Calculated properties

crystal & space group & case & functional & remark & result \\
\hline
bare (001)-oriented monoclinic WO3 surface & - & ordered monolayer of the carboxylic acid C7H6O2 (R-COOH → RCOO* + H*, R = phenyl, H* on a surface anion), 1-molecule cell, 1.84 molecules/nm² & rev-vdW-DF2 & this kind of calculation missed its lab check; protons moved, so the layer isn't quite the equation's product & monolayer thickness (from the uncoated surface's top atom to the molecules', not counting H) 4.0 Å \\
a shorted capacitor of polar (Pca21) Hf0.5Zr0.5O2 (001) between W(110) electrodes & - & 8 cation planes thick, ordered alloy, bcc W strained to fit the film, abrupt single-domain model, polarization counted from cubic fluorite, with Nb in place of all the outermost cations and 1/2 O added for each outermost cation at its top interface, polarized toward the top interface & RPBE on r²SCAN+rVV10 geometries & the same calculation in HSE06 missed its lab check & electron barrier (interface that the polarization points away from) 1.38 eV; electron barrier (interface that the polarization points toward) 1.36 eV; hole barrier (interface that the polarization points away from) 2.77 eV; hole barrier (interface that the polarization points toward) 2.79 eV \\
rock-salt lanthanum bismuthide & - & r²SCAN geometry & HSE06 hybrid DFT & without dispersion, so weakly bound layers or chains may lie too far apart; its Fermi surface is small, so slight doping could change this greatly & mean Fermi velocity 5.72 ×10⁵ m/s \\
bare (-111)-oriented monoclinic HfO2 surface & - & ordered monolayer of the amine C6H7N (R-NH2 → RNH2*, R = phenyl), 1-molecule cell, 2.29 molecules/nm² & r²SCAN+rVV10 on rev-vdW-DF2 geometries & this kind of calculation missed its lab check; such changes were mostly too negative & change in work function on coating (the step in the vacuum level, with no band bending) -1.23 eV \\
H–Na pair (neutral atoms, isolated) & - & classical trajectories on the repulsive branch of the lowest potential curve found, at the stated c.m. energy & scalar-relativistic PBE0 & not checked against measurements & momentum-transfer cross section (at 100 eV) 0.466 Å²; momentum-transfer cross section (at 300 eV) 0.184 Å²; momentum-transfer cross section (at 1000 eV) 0.0525 Å² \\
B–Se pair (neutral atoms, isolated) & - & lowest state identified, atoms colliding head-on, vs. initial relative kinetic energy & scalar-relativistic ωB97M-V & not checked against measurements & distance of closest approach (at 1000 eV) 0.3526 Å; distance of closest approach (at 3000 eV) 0.2111 Å \\
gaseous CuCl(NCMe) & - & name: (acetonitrile)chlorocopper & r²SCAN-D4//ωB97X-D3(BJ) & not checked against measurements & adiabatic electron affinity 0.54 eV; anion vertical detachment energy 1.45 eV \\
MoOCl3 adsorbed on the (110) facet of Mo3Si with Si as the terminating layer & - & - & detailed balance with unit sticking on optB88-vdW//rev-vdW-DF2 & the same calculation in rev-vdW-DF2 missed its lab check on binding energies & log10 of the desorption rate constant in s⁻¹ (200 °C) -13.2; log10 of the desorption rate constant in s⁻¹ (300 °C) -7.4; log10 of the desorption rate constant in s⁻¹ (400 °C) -3.4 \\
clean CoSi2(111) surface with Si–Co–Si trilayer termination & - & O atom (in C4CoO4; bonded to C; O-C 1.15 Å; one of 6 alike) of reacted Co2(CO)8 (split into 2 × C4CoO4 (on Co and Si)), at a coverage of 0.91/nm² & RPBE ΔSCF on r²SCAN+rVV10 geometries & its lab check passed, but had no case like this; other products may be lower & core-level O 1s binding energy (from the Fermi level, calibrated to one measured line) 532.55 eV \\
[Ce(C3H2O4)(OH)(H2O)6] species in an aqueous medium & - & dodecahedral, doublet, ligand bound by 1 carboxyl O; ligand, in any protonation state: malonate & B3LYP-D4/C-PCM with no outer waters & - & bond length from Ce to the ligand's carboxyl O 2.425 Å; bond length from Ce to hydroxide 2.256 Å; shortest bond length from Ce to water 2.626 Å; longest bond length from Ce to water 2.702 Å \\
indium phosphide & F-43m & substitutional Ge on the P site at the P-core 30° Shockley partial, Burgers vector 1/6⟨112⟩, line along ⟨110⟩, glide plane (111), core structure: glide set, with its core atoms paired along the line, one defect per 16.7 Å of line & r2SCAN meta-GGA & this method missed its lab check in Si; includes the potential of a charged line, which depends on the cell & binding energy to the dislocation (positive if they attract, Fermi level 0.49 eV above the valence band) 0.63 eV; binding energy to the dislocation (positive if they attract, Fermi level 0.99 eV above the valence band) 0.63 eV \\
N-doped tetragonal (P42/nmc) HfO2 with N on 6.25% of anion sites and charge-compensating O vacancies on 3.12% of O sites & - & Hf32O58N4 cell at its equilibrium lattice parameters & DFT-LDA & not checked against measurements; the tetragonal cell is distorted, and is tetragonal only on average & shortest edge of the pseudocubic cell 5.015 Å; middle edge of the pseudocubic cell 5.033 Å; longest edge of the pseudocubic cell 5.070 Å \\
O vacancy near the interface of SiO2 on Si0.75Ge0.25(001) strained to Si & - & 0.1 Å into the amorphous SiO2 from interface 1, total charge 0, reaction: Si-Si + HF → Si-F + H-Si & r²SCAN + harmonic transition-state theory & one path at one site in one model; only H's modes are counted; no tunnelling; not checked against measurements & kinetic isotope effect on the forward rate, hydrogen over deuterium (at 125 °C) 4.2; kinetic isotope effect on the forward rate, hydrogen over deuterium (at 400 °C) 2.4; kinetic isotope effect on the reverse rate, hydrogen over deuterium (at 125 °C) 2.6; kinetic isotope effect on the reverse rate, hydrogen over deuterium (at 400 °C) 1.9 \\
sapphire (alumina) & - & (C_Al–Mg_Al) defect complex, charge 0, atom: Mg with 6 O at 1.93 to 2.09 Å, part of the defect & r2SCAN meta-GGA & - & Bader charge of Mg (ground state) 1.66 e \\
bare W(110) & - & reaction [C2H5S]* + HfCp(NMe2)3 → NMe2* + [C2H5S]Hf(C5H5)(NMe2)2 (HfCp(NMe2)3 = (cyclopentadienyl)tris(dimethylamido)hafnium) at a full inhibitor layer of ethanethiol (bound by EtSH → C2H5S* + ½ H2; 6.1 per nm²), 1.48 nm² cell, gas at 10 Pa & transition-state theory on r²SCAN+rVV10 & not checked against measurements; from a constrained structure, not a true saddle; the final products' energy is unknown; with estimated vibrations & log10 of the net rate per site in s⁻¹, ignoring competing reactions (150 °C) -74.2; log10 of the net rate per site in s⁻¹, ignoring competing reactions (250 °C) -61.4; log10 of the net rate per site in s⁻¹, ignoring competing reactions (350 °C) -52.6 \\
added K atom in a-Zn2SiO4 & - & charge state +1, EF at midgap, averaged over the lowest-energy site of each cell & DD-PBE0 on r²SCAN geometries & not checked against measurements; a learned potential made the glass & solution energy (against a free K atom) -3.47 eV \\